Calculated properties

K3Ag2CdCl9 (P-3m1, #164); r2SCAN+rVV10; hyperbolic bandwidth: 0.00 eV; mean imaginary dielectric constant ε₂ due to interband transitions at wavelengths of 800 to 2500 nm: 7.1
Rb2ZnF6 (Fm-3m, #225); DFT (r2SCAN); dE_g/dP: -19.2 meV/GPa; theoretical band gap volume deformation potential: 0.40 eV; theoretical change in the smallest direct energy gap per unit volumetric strain: 0.19 eV; d ln M/d ln V: 0.07; modulus of hydrostatic compression: 20.8 GPa
Pd2AuAl2 (P4/mbm, #127); DFT (r2SCAN); density of states at the Fermi level with spin-orbit coupling: 0.30 per eV per atom
La4As3O4 (Amm2); DFT (r2SCAN); unscreened plasma energy of the conduction electrons: 1.61 eV; smallest principal value of unscreened ħω_p: 0.22 eV; ħω of the lowest plasmon: 1.10 eV; interband absorption edge: 2.46 eV; width of the transparent region above the plasmon frequency: 1.36 eV; solar energy absorption of an opaque layer: 72 %
Zr4FeRu3 (P4/mmm, #123); DFT (r2SCAN); cell volume per atom: 17 A^3/atom
LaPdPtZn (R3m, #160); DFT (r2SCAN); Vzz at the La nucleus: -9.50 ×10²¹ V/m²; EFG asymmetry parameter η at the La site: 0.00; modulus of the lanthanum nuclear quadrupole coupling e²Qq/h: 47.3 MHz; maximum lanthanum nuclear quadrupole resonance (NQR) frequency: 10.1 MHz; Vzz at the Pd nucleus: 8.66 ×10²¹ V/m²; EFG asymmetry parameter η at the Pd site: 0.00
C2H8Br2N2Zn (Ima2, #46); r2SCAN+rVV10; hole eff. mass (c direction): 2.4 m₀; hole effective mass along [010]: 8.2 m₀
PbPt(SO4)2 (C2/m, #12); hybrid DFT (HSE06); theoretical band gap: 3.7 eV